Computed values

## RbAuS<sub>2</sub> in Cmcm, (100) slab, 11.4 Å thick film
r2SCAN meta-GGA results
calculated energy band gap: 0.71 eV

## InAl<sub>4</sub>AsP<sub>4</sub> in Imm2
mTASK results
calculated energy band gap: 2.10 eV

## Ru<sub>2</sub>PtNiAl<sub>4</sub> in P4/mmm, (110) slab, 10.6 Å thick film
GGA-PBEsol results
calculated energy band gap: 0.00 eV

## V<sub>3</sub>Mo<sub>2</sub>Ru in Cmmm, (010) slab, 19.2 Å thick film
GGA-PBEsol results
calculated energy band gap: 0.00 eV

## Sc<sub>2</sub>FeC<sub>2</sub> in C2/m, (001) slab, 10.8 Å thick film
GGA-PBEsol results
calculated energy band gap: 0.00 eV

## YFeB in P4/nmm
HSE06 hybrid DFT results
calculated energy band gap: 0.00 eV

## PdCu<sub>2</sub> in I4/mmm, (001) slab, 8.9 Å thick film
vdW-DF-cx results
calculated energy band gap: 0.00 eV

## Zr2TiSi2 in P4/mbm
GAM results
calculated energy band gap: 0.00 eV